Compound & Space group & Case & Method & Remark & Result \\
\hline
amorphous InGaZnO4 (cooled at 3 K/ps) & - & Ga atom (neighbours O at 1.76, 1.79 and 1.81 Å; nearest metal Zn at 3.10 Å; 2.25 Å from the defect) at an O vacancy (charge +2; the missing O was bonded to 1 In and 2 Ga; nearest metals Ga at 2.2 Å, In at 2.5 Å, Ga at 2.7 Å, Ga at 3.2 Å and In at 3.7 Å) & HSE06 ΔSCF on r²SCAN geometries & not checked against measurements; a learned potential made the glass; includes a lasting rearrangement of the glass; without the cell's charged background, about 0.2 eV higher per unit of positive charge & Ga 2p core-level shift (CLS) from the mean Ga binding energy in the pristine film 0.94 eV \\
amorphous In-Ga-Zn oxide (In:Ga:Zn = 1:3:2) & - & metal atom (of those within 4 Å) whose 1s level changes most at interstitial H (charge +1) & LAK ΔSCF on r²SCAN geometries & not checked against measurements; a learned potential made the glass; without the cell's charged background, about 0.2 eV higher per unit of positive charge & mean Ga 2p core-level binding-energy shift over 8 Ga sites (relative to the Ga mean in the defect-free film) 0.37 eV; Ga 2p XPS binding-energy shift from the element's average in the defect-free film (lowest of 8 sites occupied by Ga) 0.01 eV; Ga 2p core-level binding energy shift relative to the Ga average in the defect-free film (maximum over 8 sites where the atom is Ga) 0.73 eV; mean Zn 2p core-level binding-energy shift over 10 Zn sites (relative to the Zn mean in the defect-free film) 0.40 eV; Zn 2p XPS binding-energy shift from the element's average in the defect-free film (lowest of 10 sites occupied by Zn) -0.13 eV; Zn 2p core-level binding energy shift relative to the Zn average in the defect-free film (maximum over 10 sites where the atom is Zn) 0.84 eV \\
amorphous In-Ga-Zn oxide (In:Ga:Zn = 2:2:1) & - & Ga atom (neighbours O at 1.88, 1.90, 1.97 and 2.12 Å; H at 1.66 Å; nearest metal Zn at 2.74 Å; 1.66 Å from the defect) at interstitial H (charge -1; as H on metal; nearest metals Ga at 1.7 Å, Zn at 1.8 Å, Zn at 2.7 Å, Ga at 3.0 Å and Ga at 3.1 Å) & LAK ΔSCF on r²SCAN geometries & not checked against measurements; a learned potential made the glass; usually not the lowest form at this charge; without the cell's charged background, about 0.2 eV higher per unit of positive charge & Ga 2p core-level shift (CLS) from the mean Ga binding energy in the pristine film -0.15 eV \\
amorphous multicomponent oxide with In, Ga and Zn cations in a mole ratio of 1:4:1 & - & Ga atom (neighbours O at 1.83, 1.84, 1.87 and 1.90 Å; nearest metal Ga at 2.87 Å; 2.75 Å from the defect) at interstitial H (charge +1; as a hydroxyl; nearest metals Ga at 2.5 Å, In at 2.7 Å, Ga at 2.8 Å, In at 3.1 Å and Ga at 3.2 Å) & HSE06 ΔSCF on r²SCAN geometries & not checked against measurements; a learned potential made the glass; without the cell's charged background, about 0.2 eV higher per unit of positive charge & Ga 2p core-level shift (CLS) from the mean Ga binding energy in the pristine film 0.14 eV \\
amorphous multicomponent oxide with In, Ga and Zn cations in a mole ratio of 2:3:1 & - & metal with a share of the trapped electrons at an O vacancy (charge 0) & HSE06 ΔSCF on r²SCAN geometries & not checked against measurements; a learned potential made the glass & mean Ga 2p core-level binding-energy shift over 7 Ga sites (relative to the Ga mean in the defect-free film) -0.38 eV; Ga 2p XPS binding-energy shift from the element's average in the defect-free film (lowest of 7 sites occupied by Ga) -0.78 eV; Ga 2p core-level binding energy shift relative to the Ga average in the defect-free film (maximum over 7 sites where the atom is Ga) -0.03 eV; 1σ width of the Ga 2p core-level shift (CLS) distribution for the 7 sites where that species is Ga 0.29 eV \\
gallium zinc oxide (amorphous, 2 Ga per 1 Zn) & - & Ga atom (with a share of the trapped electrons; neighbours O at 1.85, 1.88 and 1.93 Å; nearest metal Ga at 2.64 Å; 1.61 Å from the defect) at an O vacancy (charge 0; the missing O was bonded to 3 Ga; nearest metals Ga at 1.4 Å, Ga at 1.6 Å, Ga at 2.3 Å, Zn at 3.2 Å and Ga at 3.3 Å) & HSE06 ΔSCF on r²SCAN geometries & not checked against measurements; a learned potential made the glass & Ga 2p core-level shift (CLS) from the mean Ga binding energy in the pristine film -0.68 eV \\
beta-Ga$_{2}$O$_{3}$ & - & F dopant on an O site neighboring H at an interstitial site ($\mathrm{F_{O}}$–$\mathrm{H_{i}}$), charge 0, on the O site with 3 Ga at 1.84 to 1.94 Å, atom: Ga with 1 H at 1.61 Å, 3 O at 1.86 to 1.89 Å and 1 F at 2.08 Å, 1.6 Å from the defect & r²SCAN ΔSCF & such values missed their lab check, which had only other elements & Ga 2p BE shift referenced to the same crystallographic site in the pristine host -0.21 eV; Ga 2p XPS chemical shift vs. the mean of all gallium sites in the defect-free crystal -0.16 eV; Ga 2p initial-state CLS vs. the equivalent site in defect-free bulk -0.05 eV; final-state term of the Ga 2p CLS (referenced to the equivalent site in the defect-free bulk) -0.16 eV \\
amorphous In-Ga-Zn oxide (In:Ga:Zn = 3:1:1) & - & Ga atom (neighbours O at 1.86, 1.87, 1.93, 1.98 and 2.05 Å; nearest metal In at 3.00 Å), defect-free, quenched sample 2 & r²SCAN ΔSCF & not checked against measurements; a learned potential made the glass & Ga 2p core-level shift (CLS) from the mean Ga binding energy in the pristine film -0.25 eV \\
indium gallium oxide (amorphous, 1 In per 1 Ga) & - & Ga atom (neighbours O at 1.85, 1.89, 1.89 and 2.02 Å; H at 1.76 Å; nearest metal In at 2.91 Å; 1.76 Å from the defect) at interstitial H (charge -1; as H on metal; nearest metals Ga at 1.8 Å, In at 2.0 Å, In at 2.7 Å, In at 3.1 Å and In at 3.4 Å) & LAK ΔSCF on r²SCAN geometries & not checked against measurements; a learned potential made the glass; usually not the lowest form at this charge; includes a lasting rearrangement of the glass; without the cell's charged background, about 0.2 eV higher per unit of positive charge & Ga 2p core-level shift (CLS) from the mean Ga binding energy in the pristine film -0.41 eV \\
CuAu-I ordered InGaAs$_{2}$ & - & As interstitial ($\mathrm{As_{i}}$), In and Ga in alternate (001) planes (the real alloy is mostly random), charge +1, atom: Ga with 3 As at 2.33 to 2.39 Å, part of the defect & PBEsol ΔSCF on r²SCAN geometries & such values missed their lab check, which had only other elements; one k-point can split like atoms by about 0.3 eV & Ga 2p core-level binding energy shift from the defect-free crystal 0.36 eV \\
zinc-blende GaAs & No. 216 & As-on-Ga antisite neighboring H at an interstitial site ($\mathrm{As_{Ga}}$–$\mathrm{H_{i}}$), charge -1, atom: Ga with 4 As at 2.41 to 2.48 Å, 4.5 Å from the defect & r²SCAN ΔSCF & such values missed their lab check, which had only other elements; one k-point can split like atoms by about 0.3 eV & Ga 2p core-level binding energy shift from the defect-free crystal -0.37 eV; initial-state term of ΔE$_{B}$(Ga 2p) (defective minus perfect crystal) -0.35 eV; final-state contribution to the Ga 2p core-level shift relative to the perfect crystal -0.02 eV \\
wurtzite GaN & P63mc & Al on Ga's site, charge 0, atom: Ga with 4 N at 1.95 Å, 3.2 Å from the defect & r²SCAN ΔSCF & such values missed their lab check, which had only other elements & Ga 2p core-level binding energy shift from the defect-free crystal 0.02 eV; initial-state term of ΔE$_{B}$(Ga 2p) (defective minus perfect crystal) 0.02 eV; final-state contribution to the Ga 2p core-level shift relative to the perfect crystal 0.00 eV \\
Al$_{0.25}$Ga$_{0.75}$N with SiO$_{2}$ films on its polar faces & - & Ga atom (bonded to 3 O at 1.80 to 1.83 Å and 1 N at 1.98 Å; 1.2 Å into the amorphous SiO2 from the interface at the N face (000-1) of Al0.25Ga0.75N) in a stack & r²SCAN ΔSCF on HSE06 geometries & atoms' shifts narrowly missed their lab check; one small model of the interface; includes this model's interface dipole & Ga 2p core-level shift with respect to the mean binding energy in the Al$_{0.25}$Ga$_{0.75}$N interior 0.25 eV \\
indium gallium oxide (amorphous, 3 In per 1 Ga) & - & Ga atom (neighbours O at 1.82, 1.82 and 1.84 Å; H at 1.61 Å; nearest metal Ga at 2.85 Å; 1.61 Å from the defect) at an O vacancy holding one H (charge +1; as H on metal; the missing O was bonded to 1 In and 2 Ga; nearest metals Ga at 1.8 Å, Ga at 2.2 Å, In at 2.3 Å, In at 3.2 Å and Ga at 3.2 Å) & r²SCAN ΔSCF & not checked against measurements; a learned potential made the glass; without the cell's charged background, about 0.2 eV higher per unit of positive charge & Ga 2p core-level shift (CLS) from the mean Ga binding energy in the pristine film 0.48 eV \\
Al$_{0.25}$Ga$_{0.75}$N with Si$_{3}$N$_{4}$ films on its polar faces & - & Ga atom (bonded to 1 H at 1.61 Å and 3 N at 1.96 to 1.98 Å; 0.6 Å into the Al0.25Ga0.75N from the interface at the metal face (0001) of Al0.25Ga0.75N) in a stack & HSE06 ΔSCF & atoms' shifts narrowly missed their lab check; one small model of the interface & Ga 2p core-level shift with respect to the mean binding energy in the Al$_{0.25}$Ga$_{0.75}$N interior -0.11 eV \\
amorphous multicomponent oxide with In, Ga and Zn cations in a mole ratio of 1:2:1 & - & Ga atom (neighbours O at 1.86, 1.90 and 1.98 Å; H at 1.55 Å; nearest metal Zn at 2.86 Å; 1.55 Å from the defect) at an O vacancy holding one H (charge -1; as H on metal; the missing O was bonded to 3 Ga; nearest metals In at 1.6 Å, Zn at 1.7 Å, In at 2.6 Å, Ga at 2.7 Å and Zn at 3.9 Å) & LAK ΔSCF on r²SCAN geometries & not checked against measurements; a learned potential made the glass; metals trap two of the electrons, and in HSE06 such forms are almost never as stable as charge +1; without the cell's charged background, about 0.2 eV higher per unit of positive charge & Ga 2p core-level shift (CLS) from the mean Ga binding energy in the pristine film -0.14 eV \\
amorphous multicomponent oxide with In, Ga and Zn cations in a mole ratio of 2:1:3 & - & random atom, defect-free & LAK ΔSCF on r²SCAN geometries & not checked against measurements; a learned potential made the glass & average Ga 2p binding energy shift of 4 sites with respect to the Ga average in the defect-free film 0.05 eV; ΔBE(Ga 2p) relative to the Ga mean in the defect-free film (min of 4 sites) -0.11 eV; Ga 2p chemical shift with respect to the average Ga 2p binding energy in the defect-free film, highest of 4 sites 0.17 eV; 1σ spread of the Ga 2p core-level binding-energy shift over 4 sites 0.12 eV; average In 3d binding energy shift of 4 sites with respect to the In average in the defect-free film 0.11 eV; ΔBE(In 3d) relative to the In mean in the defect-free film (min of 4 sites) -0.23 eV \\
amorphous In-Ga-Zn oxide (In:Ga:Zn = 3:2:1) & - & Ga atom (neighbours O at 1.84, 1.84 and 1.88 Å; H at 1.59 Å; nearest metal Ga at 3.00 Å; 1.59 Å from the defect) at an O vacancy holding two H (charge 0; as two H on metals; the missing O was bonded to 2 In, 1 Ga and 1 Zn; nearest metals Zn at 1.9 Å, Ga at 2.1 Å, In at 2.5 Å, In at 3.1 Å and In at 3.6 Å) & r²SCAN ΔSCF & not checked against measurements; a learned potential made the glass & Ga 2p core-level shift (CLS) from the mean Ga binding energy in the pristine film -0.15 eV \\